[r2SCAN meta-GGA] RbHSO4 (space group P21/c): highest polar LO phonon frequency = 3021 cm⁻¹
[r²SCAN and r²SCAN+rVV10] Na2 Se2 (space group P63/mmc): highest polar LO phonon frequency = 222 cm⁻¹
[r²SCAN and r²SCAN+rVV10] Sc2Te3 (space group P-31c): highest polar LO phonon frequency = 281 cm⁻¹
[r2SCAN meta-GGA] La2Si2O7 (space group P21/c): highest polar LO phonon frequency = 1082 cm⁻¹